DFT results

1. GaAlBr$_{2}$Cl$_{2}$ (Fmm2): r²SCAN+D4 net spin moment 0.00 Bohr magnetons per atom
2. K$_{2}$SnTe$_{3}$ (Cmc2$_{1}$): r²SCAN+rVV10 net spin moment 0.00 Bohr magnetons per atom
3. Zr2TiSnO8 (P2): HSE06 net spin moment 0.00 Bohr magnetons per atom
4. NaAlSiO$_{4}$ (Pc): r²SCAN+rVV10 net spin moment 0.00 Bohr magnetons per atom